Pd2InSb (P21/c), (001) surface, 6.1 Å film by GGA-PBEsol => near-Fermi-level density of states (DOS, window half-width ≈ 0.2 eV) 0.334 states/eV per atom
hexagonal tungsten silicide, Sn substituting for Si, 16.7% Sn doping by r²SCAN => lattice parameter along the a axis 4.721 Å, unit-cell parameter c 6.728 Å, average nearest-neighbor distance at the 10-coordinate dopant site 2.723 Å, lattice volume change on a per-atom basis 8.017 %
ScCo6Ge4Si2 (P6/mmm), (10-11) surface, 7.4 Å film by HSE => calculated Eg 0.00 eV
SrCu3Ge2 (P63/mmc, hexagonal), Ni substituting for Cu (7-fold site), 1/18 substitution by r²SCAN+rVV10 => near-Fermi-level density of states (DOS, window half-width ≈ 0.4 eV) 0.384 states/eV per atom
NiAg2Ir4 (Cm) by r²SCAN => mean interatomic distance between iridium and its 12 nearest neighbouring atoms 2.733 Å
PtCu3 (Pm-3m, cubic), Cr substituting for Pt, 1/8 substitution by PBEsol+DMFT => maximum PM-phase persistent d-shell moment 4.238 μ_B, largest instantaneous d-shell moment m_inst 4.332 μ_B
polonium(IV) iodide (PoI4) (P-1, triclinic), Br substituting for I (2-fold site), 1/24 substitution by rVV10 => energy of substitution -0.17 eV
Hf4Zr3C2N5 (P1, triclinic), neutral Hf-on-Zr antisite (site 2 of 3), 42-atom supercell, referenced to the pure elements by PET-OMat-S (machine-learned potential) => ΔEf -0.09 eV
HfZr3P3O (Immm, orthorhombic) by r²SCAN => formation energy from the elements -1.61 eV/atom
MoIr3Al2(110) surface (P4/mmm, tetragonal), film thickness 6.1 Å by vdW-DF3-opt1 => electron work function 5.03 eV
Au3Cu4InSn8 (P3m1, trigonal), neutral Sn vacancy defect (site 4 of 8), supercell of 48 atoms by r²SCAN => avg. 1NN radial relaxation around the defect (+ outward, − inward) 0.088 Å, largest host-atom relaxation distance 0.321 Å
VIr3(0001) surface (P63/mmc, hexagonal), film thickness 8.6 Å by vdW-DF-cx => near-Fermi-level density of states (DOS, window half-width ≈ 0.2 eV) 0.850 states/eV per atom
In3Ga3As4Sb2 (Pm, monoclinic), neutral As vacancy defect (site 3 of 4), supercell of 24 atoms by r²SCAN => avg. 1NN radial relaxation around the defect (+ outward, − inward) -0.246 Å, largest host-atom relaxation distance 0.426 Å
Pb2SnSTe2 (P3m1), Se substituting for Te (next to 6 Pb), 1 in 8 by GGA-PBEsol => calculated occupied-unoccupied gap 0.095 eV
SrCaZnAs2 (Cmc21, orthorhombic) by GGA-PBEsol (remark: without LO-TO splitting) => highest phonon wavenumber at q = 0 (without LO–TO splitting) 256 cm^-1
wolframite-type scandium orthotantalate, Re substituting for Ta, 1/4 substitution by HSE => lattice parameter along the a axis 4.786 Å, lattice constant b 5.659 Å, unit-cell parameter c 5.134 Å, average nearest-neighbor distance at the 6-coordinate dopant site 1.968 Å, lattice volume change on a per-atom basis -0.320 %
iron(II) diphosphate (Fe2P2O7) (P21/c, monoclinic), neutral Cu interstitial defect, supercell of 44 atoms by r²SCAN => largest host-atom relaxation distance 0.936 Å
V5MoMn4(110) surface (P4/mmm, tetragonal), film thickness 8.1 Å by r²SCAN => average nearest-neighbour interatomic distance 2.403 Å, separation of the film's two opposite outermost atomic planes 6.553 Å, minimum atomic pair distance r_min 2.313 Å
Ta9Nb2 (C2/m, monoclinic) by GGA-PBEsol => Debye temperature from elastic constants 267.5 K
Sr2Pd4GeAs3 (P-4m2, tetragonal), neutral Sr vacancy defect, 30-atom supercell, referenced to the pure elements by r²SCAN+rVV10 (remark: doubtful: it includes the strain energy of another functional's geometry) => ΔEf 4.29 eV
Ga2Al4N3P3 (Cm), neutral N vacancy (site 2 of 3), 24-atom cell, from the pure elements by GGA-PBEsol => ΔEf 3.33 eV
UPtAu4 (F-43m) by r²SCAN => net spin moment 0.44 μB per atom
Ti2MoAu (P4/mmm), (110) surface, 4.5 Å film by HSE => near-Fermi-level density of states (DOS, window half-width ≈ 0.2 eV) 0.554 states/eV per atom
CaNbVO6 (Cm, monoclinic) by HSE (remark: doubtful: the cells may differ in a second way, such as a distortion that only some of them made, so their differences needn't come from the stated change) => atomic volume 13.0 Å3/atom
calcium monoaluminate (CaAl2O4) (P21/m, monoclinic), (010) surface plane, film thickness 3.8 Å by HSE => conduction band minimum below the vacuum level 1.28 eV
Bi3GaS3Se3 (Pm, monoclinic) by r²SCAN+rVV10 => formation energy from the elements -0.47 eV/atom
Cu2SnSSe2(110) surface (Cmc21, orthorhombic), film thickness 17.6 Å by GGA-PBEsol => conduction band minimum below the vacuum level 4.87 eV
MgHgZnSe3 (P3m1), neutral F interstitial, 24-atom cell, from the pure elements by GGA-PBEsol => ΔEf -2.70 eV
β-platinic oxide, neutral H interstitial defect, oxygen-rich, 24 atoms/cell by MACE-MPA-0+D3(BJ) (machine-learned potential) (remark: doubtful) => ΔEf -1.20 eV
ScPd4As2 (P42/mnm, tetragonal), P substituting for As, 1/8 substitution by r²SCAN => lattice parameter along the a axis 7.711 Å, unit-cell parameter c 3.917 Å, average nearest-neighbor distance at the 6-coordinate dopant site 2.341 Å, lattice volume change on a per-atom basis -0.199 %
Al2PSb (R3m, rhombohedral), Te substituting for Sb (site 2 of 2), 1/8 substitution by GGA-PBEsol => calculated width of the largest electronic gap close to EF 0.377 eV, calculated occupied-unoccupied gap 0.000 eV
La3Ni2N3P2 (I4/mmm, tetragonal) by r²SCAN => atomic volume 15.5 Å3/atom